Computed values

WVO4 [Cmmm], (010) surface, 6.7 Å film; DFT-PBE (remark: doubtful: it includes the strain energy of another functional's geometry); surface energy per unit area: 0.67 J/m²
(110)-oriented TiWNi2 surface [P4/mmm, No. 123], 5.6 Å thin film; SevenNet-l3i5 (machine-learned potential); surface energy per unit area: 2.18 J/m²
(11-20)-oriented Ga3AsSb2 surface [P3m1, No. 156], 4.2 Å thin film; MACE-MPA-0 (machine-learned potential); surface energy per unit area: 0.38 J/m²
(11-20)-oriented LuHf2Zr surface [P-6m2, No. 187], 9.7 Å thin film; MACE-MPA-0 (machine-learned potential); surface energy per unit area: 1.43 J/m²